| Compound | Space group | Case | Theory | Wavenumber of the most intense Raman band in the 700–1400 cm⁻¹ region [cm⁻¹] | Raman scattering efficiency of the strongest peak in the 700–1400 cm⁻¹ range [10⁻⁹ per cm and steradian] | Combined scattering efficiency of all Raman peaks from 700 to 1400 cm⁻¹ (longitudinal optical phonons omitted) [10⁻⁹ per cm and steradian] | Area of the most intense Raman band in the 700–1400 cm⁻¹ range as a percentage of the full-spectrum area [%] | Maximum zone-center phonon frequency without the nonanalytic correction [cm⁻¹] |
|---|---|---|---|---|---|---|---|---|
| beryllium molybdate | F-43m | window: 700 1400 | DFT (PBEsol) | 1044 | 316.0 | 399.3 | 55 | 1044 |